Simulation summary

Within HSE06, a neutral indium interstitial in Ba1 In8 Mg4 (C2/m) (26-atom cell) (remark: doubtful) is found to have an electronic DOS in a window of about ±0.4 eV centered on the Fermi energy of 0.341 states/eV per atom.
Within r2SCAN, a neutral oxygen vacancy (next to 1 Fe) in Fe1 Li1 O6 Pb2 (R3) (40-atom cell) is found to have an electronic DOS in a window of about ±0.4 eV centered on the Fermi energy of 0.196 states/eV per atom, a spin polarisation near the Fermi level of -34.33 %, a net μ_spin per cell of 8.26 μ_B and a maximum local spin moment of 2.902 μ_B.
O substituting for N (site 1 of 4) in HfZr7N8 (P-6m2) (4.17% O) was studied in PBEsol, where its electronic DOS in a window of about ±0.4 eV centered on the Fermi energy equals 0.273 states/eV per atom.
Within PBEsol, C4 Nb2 Si1 Ta1 (P3m1) is found to have an electronic DOS in a window of about ±0.4 eV centered on the Fermi energy of 0.414 states/eV per atom.
Within PBEsol, Ca2 Ge3 Pt1 (P6/mmm) is found to have an electronic DOS in a window of about ±0.4 eV centered on the Fermi energy of 0.260 states/eV per atom.
A neutral tungsten vacancy in Cu4 Pd5 W1 (P4/mmm) (40-atom cell) was studied in BEEF-vdW, where its electronic DOS in a window of about ±0.4 eV centered on the Fermi energy equals 0.709 states/eV per atom.
Within r2SCAN, Sn substituting for Zr (site 1 of 2) in Zr4C2TeSe (P-6m2) (1 in 16) is found to have an electronic DOS in a window of about ±0.4 eV centered on the Fermi energy of 0.286 states/eV per atom.
Ba4CaSn3O12 (Im-3m) was studied in HSE06, where its electronic DOS in a window of about ±0.4 eV centered on the Fermi energy equals 0.620 states/eV per atom.
Ag2 Ca3 Zn1 (Cmmm) was studied in SG4, where its electronic DOS in a window of about ±0.4 eV centered on the Fermi energy equals 0.715 states/eV per atom.
A neutral Y-on-Hf antisite in YHfSb (P4/nmm) (24-atom cell) was studied in revTPSS, where its electronic DOS in a window of about ±0.4 eV centered on the Fermi energy equals 0.777 states/eV per atom.
Within vdW-DF-C09, CuAsSe (Pnma) is found to have an electronic DOS in a window of about ±0.4 eV centered on the Fermi energy of 0.153 states/eV per atom.
A neutral arsenic antisite on the cobalt site in As1 Co2 Sc5 (Fmmm) (32-atom cell) was studied in r2SCAN+rVV10, where its electronic DOS in a window of about ±0.4 eV centered on the Fermi energy equals 0.852 states/eV per atom.
Within LDA, barium disilicide (P6/mmm) is found to have an electronic DOS in a window of about ±0.4 eV centered on the Fermi energy of 0.550 states/eV per atom.
A copper-on-indium substitution (11-fold site) in In3 Pd2 (P-3m1) (1 in 18) was studied in vdW-DF, where its electronic DOS in a window of about ±0.4 eV centered on the Fermi energy equals 0.334 states/eV per atom.
Within r2SCAN, Ga1 Mg14 Sn1 (Amm2) is found to have an electronic DOS in a window of about ±0.4 eV centered on the Fermi energy of 0.358 states/eV per atom.
Within r2SCAN+D3(BJ)-ATM, a neutral niobium vacancy in Nb2CuC MAX phase (32-atom cell) is found to have an electronic DOS in a window of about ±0.4 eV centered on the Fermi energy of 0.607 states/eV per atom.